Simulation summary

GFN1-xTB (tight binding) run on MoNbS8W2 [P3m1] finished: average DOS within approximately ±0.4 eV of the Fermi level = 0.258 states/eV per atom
r²SCAN run on LiAg3 [P63/mmc], under +3% of biaxial strain in the (0001) plane (remark: doubtful) finished: average DOS within approximately ±0.4 eV of the Fermi level = 0.246 states/eV per atom
PBEsol run on marcasite FeTe2 [Pnnm], Bi dopant on a Te site, site fraction 1/16 finished: average DOS within approximately ±0.4 eV of the Fermi level = 0.389 states/eV per atom
PBEsol run on Cu3Se2 [P-421m] (remark: doubtful: the average over energy may be far from the value at the Fermi level itself, and can even change the other way) finished: average DOS within approximately ±0.4 eV of the Fermi level = 0.552 states/eV per atom